Computed values

Y-substituted polar orthorhombic Hf0.5Zr0.5O2 with Y on 12.5% of cation sites and 3.12% of the O sites vacant to compensate it, one Hf14Zr14Y4O62 quasi-random supercell as a single-domain (111) film, equibiaxial strain of -2%, Voigt axes set with 1 on the long axis and 3 on the polarization vector counted from the fluorite structure; DFT-r2SCAN (remark: not checked against measurements); elastic constant C44 76 GPa; elastic constant C55 70 GPa; elastic constant C66 101 GPa
polar orthorhombic (Pca21) HfO2 with Al on 3.12% of the cation sites and V on 3.12% of the cation sites, stress-free, one quasi-random Hf30AlVO64 cell, single domain, axis 1 the long one and 3 along the polarization as counted from fluorite; DFT (LDA) (remark: not checked against measurements); elastic constant C44 85 GPa; elastic constant C55 86 GPa; elastic constant C66 126 GPa
polar orthorhombic HfO2 (S.G. 29, Pca21), 3.12% O site vacancies, uncompensated, σ = 0, Hf32O62 simulation cell, monodomain, direction 1 = longest axis, direction 3 = +P defined from the fluorite structure; DFT-HSE06 (remark: not checked against measurements); elastic constant C44 99 GPa; elastic constant C55 92 GPa; elastic constant C66 136 GPa
polar orthorhombic (Pca21) HfO2 with Sc on 6.25% of the cation sites and Nb on 6.25% of the cation sites, unstressed, one Hf28Sc2Nb2O64 special quasi-random structure, single-domain, long axis labelled 1, positive 3 along the polarization relative to the fluorite parent phase; DFT (LDA) (remark: not checked against measurements); elastic constant C44 94 GPa; elastic constant C55 99 GPa; elastic constant C66 141 GPa
polar orthorhombic (Pca21) HfO2 with Si on 3.12% of the cation sites and Sn on 3.12% of the cation sites, unstressed, one Hf30SiSnO64 special quasi-random structure, single-domain, long axis labelled 1, positive 3 along the polarization relative to the fluorite parent phase; r2SCAN+rVV10 (remark: not checked against measurements); elastic constant C44 87 GPa; elastic constant C55 77 GPa; elastic constant C66 115 GPa
polar orthorhombic (Pca21) ZrO2 with uncompensated vacancies on 1.56% of the O sites, (111) film at 0% biaxial strain, Zr32O63 cell, single domain, axis 1 the long one and 3 along the polarization as counted from fluorite; DFT-r2SCAN (remark: not checked against measurements); elastic constant C44 86 GPa; elastic constant C55 84 GPa; elastic constant C66 122 GPa
polar orthorhombic (Pca21) ZrO2 with La on 6.25% of the cation sites and Ta on 6.25% of the cation sites, unstressed, one Zr28La2Ta2O64 special quasi-random structure, single-domain, long axis labelled 1, positive 3 along the polarization relative to the fluorite parent phase; DFT-HSE06 (remark: not checked against measurements); elastic constant C44 84 GPa; elastic constant C55 73 GPa; elastic constant C66 110 GPa
Y-substituted polar orthorhombic HfO2 with Y on 6.25% of cation sites and 1.56% of the O sites vacant to compensate it, one Hf30Y2O63 quasi-random supercell as a single-domain (111) film, equibiaxial strain of 0%, Voigt axes set with 1 on the long axis and 3 on the polarization vector counted from the fluorite structure; DFT-PBEsol (remark: not checked against measurements); elastic constant C44 85 GPa; elastic constant C55 80 GPa; elastic constant C66 118 GPa
polar orthorhombic (Pca21) HfO2 with La on 6.25% of the cation sites, Y on 6.25% of the cation sites and compensating vacancies on 3.12% of the O sites, stress-free, one quasi-random Hf28La2Y2O62 cell, single domain, axis 1 the long one and 3 along the polarization as counted from fluorite; DFT (LDA) (remark: not checked against measurements); elastic constant C44 60 GPa; elastic constant C55 68 GPa; elastic constant C66 88 GPa
Mg-substituted polar orthorhombic ZrO2 with Mg on 3.12% of cation sites and 1.56% of the O sites vacant to compensate it, one Zr31MgO63 quasi-random supercell as a single-domain (001) film, equibiaxial strain of 0%, Voigt axes set with 1 on the long axis and 3 on the polarization vector counted from the fluorite structure; DFT-r2SCAN (remark: not checked against measurements); elastic constant C44 80 GPa; elastic constant C55 74 GPa; elastic constant C66 110 GPa
polar orthorhombic (Pca21) Hf0.5Zr0.5O2 with Y on 3.12% of the cation sites and H on 1.56% of the anion sites, stress-free, one quasi-random Zr16Hf15YO63H cell, single domain, axis 1 the long one and 3 along the polarization as counted from fluorite; r2SCAN+rVV10 (remark: not checked against measurements); elastic constant C44 91 GPa; elastic constant C55 91 GPa; elastic constant C66 129 GPa
polar orthorhombic (Pca21) HfO2 with Gd on 12.5% of the cation sites and compensating vacancies on 3.12% of the O sites, stress-free, one quasi-random Hf28Gd4O62 cell, single domain, axis 1 the long one and 3 along the polarization as counted from fluorite; DFT-r2SCAN (remark: not checked against measurements); elastic constant C44 79 GPa; elastic constant C55 60 GPa; elastic constant C66 103 GPa
polar orthorhombic (Pca21) Hf0.5Zr0.5O2 with La on 12.5% of the cation sites and Ta on 12.5% of the cation sites, unstressed, one Hf12Zr12La4Ta4O64 special quasi-random structure, single-domain, long axis labelled 1, positive 3 along the polarization relative to the fluorite parent phase; DFT-PBEsol (remark: not checked against measurements; the polar phase is strongly distorted); elastic constant C44 58 GPa; elastic constant C55 27 GPa; elastic constant C66 66 GPa
Ge-substituted Pca2₁ Hf0.5Zr0.5O2, 6.25% of cation sites, one Hf15Zr15Ge2O64 quasi-random supercell as a single-domain (001) film, equibiaxial strain of 0%, Voigt axes set with 1 on the long axis and 3 on the polarization vector counted from the fluorite structure; DFT-PBEsol (remark: not checked against measurements); elastic constant C44 80 GPa; elastic constant C55 67 GPa; elastic constant C66 107 GPa
polar orthorhombic (Pca21) ZrO2 with Ti on 6.25% of the cation sites, (111) film at +2% biaxial strain, one quasi-random Zr30Ti2O64 cell, single domain, axis 1 the long one and 3 along the polarization as counted from fluorite; DFT-r2SCAN (remark: not checked against measurements); elastic constant C44 74 GPa; elastic constant C55 36 GPa; elastic constant C66 86 GPa
Y,Ge-codoped polar orthorhombic (Pca2_1) Hf0.5Zr0.5O2 with Y on 6.25% and Ge on 3.12% of the cation sites and compensating vacancies on 1.56% of the O sites, unstressed, one Zr15Hf14Y2GeO63 special quasi-random structure, single-domain, long axis labelled 1, positive 3 along the polarization relative to the fluorite parent phase; DFT-r2SCAN (remark: not checked against measurements); elastic constant C44 74 GPa; elastic constant C55 67 GPa; elastic constant C66 106 GPa
Ba-substituted polar orthorhombic Hf0.5Zr0.5O2 with Ba on 3.12% of cation sites and 1.56% of the O sites vacant to compensate it, one Zr16Hf15BaO63 quasi-random supercell as a single-domain (001) film, equibiaxial strain of +2%, Voigt axes set with 1 on the long axis and 3 on the polarization vector counted from the fluorite structure; r2SCAN+rVV10 (remark: not checked against measurements); elastic constant C44 83 GPa; elastic constant C55 66 GPa; elastic constant C66 97 GPa
N-doped Pca2₁ HfO2 with N substituting on 3.12% of the anion sublattice and compensating O vacancies on 1.56% of O sites, σ = 0, Hf32O61N2 simulation cell, monodomain, direction 1 = longest axis, direction 3 = +P defined from the fluorite structure; DFT (LDA) (remark: not checked against measurements); elastic constant C44 91 GPa; elastic constant C55 96 GPa; elastic constant C66 133 GPa
polar orthorhombic (Pca21) HfO2 with Y on 6.25% of the cation sites and Nb on 6.25% of the cation sites, one Hf28Y2Nb2O64 quasi-random supercell as a single-domain (001) film, equibiaxial strain of +2%, Voigt axes set with 1 on the long axis and 3 on the polarization vector counted from the fluorite structure; r2SCAN+rVV10 (remark: not checked against measurements); elastic constant C44 88 GPa; elastic constant C55 72 GPa; elastic constant C66 109 GPa
V-substituted orthorhombic Pca2_1 ZrO2 (V on 12.5% of cation sites) compensated by vacancies on 3.12% of cation sites, unstressed, one Zr27V4O64 special quasi-random structure, single-domain, long axis labelled 1, positive 3 along the polarization relative to the fluorite parent phase; DFT-r2SCAN (remark: not checked against measurements); elastic constant C44 64 GPa; elastic constant C55 45 GPa; elastic constant C66 71 GPa
polar orthorhombic (Pca21) HfO2 with Mg on 6.25% of the cation sites and compensating vacancies on 3.12% of the O sites, (111) film at +2% biaxial strain, one quasi-random Hf30Mg2O62 cell, single domain, axis 1 the long one and 3 along the polarization as counted from fluorite; DFT (LDA) (remark: not checked against measurements); elastic constant C44 72 GPa; elastic constant C55 69 GPa; elastic constant C66 97 GPa
polar orthorhombic (Pca21) HfO2 with Al on 6.25% of the cation sites and V on 6.25% of the cation sites, unstressed, one Hf28Al2V2O64 special quasi-random structure, single-domain, long axis labelled 1, positive 3 along the polarization relative to the fluorite parent phase; DFT-r2SCAN (remark: not checked against measurements); elastic constant C44 81 GPa; elastic constant C55 26 GPa; elastic constant C66 76 GPa
polar orthorhombic (Pca21) HfO2 with Sc on 6.25% of the cation sites and Ta on 6.25% of the cation sites, unstressed, one Hf28Sc2Ta2O64 special quasi-random structure, single-domain, long axis labelled 1, positive 3 along the polarization relative to the fluorite parent phase; DFT (LDA) (remark: not checked against measurements); elastic constant C44 95 GPa; elastic constant C55 100 GPa; elastic constant C66 142 GPa
polar orthorhombic (Pca21) HfO2 with Sc on 6.25% of the cation sites and W on 3.12% of the cation sites, stress-free, one quasi-random Hf29Sc2WO64 cell, single domain, axis 1 the long one and 3 along the polarization as counted from fluorite; DFT-HSE06 (remark: not checked against measurements); elastic constant C44 96 GPa; elastic constant C55 85 GPa; elastic constant C66 129 GPa